Calculated properties

Formula	Case	Theory	Remark	Thickness-extensional coupling factor squared, k_t² [%]
Al₀.₆₇Sc₀.₃₃N (wurtzite), In content 12.5% of cation sites	stress-free, one quasi-random Al26Sc16In6N48 cell	r2SCAN+rVV10	this method missed its lab check	18.5
Zn/Zr co-substituted wurtzite AlN with cation-site fractions of 8.33% Zn and 8.33% Zr	(0001) film at -1% biaxial strain, one quasi-random Al40Zn4Zr4N48 cell	r2SCAN	the same calculation in r2SCAN+rVV10 missed its lab check	6.0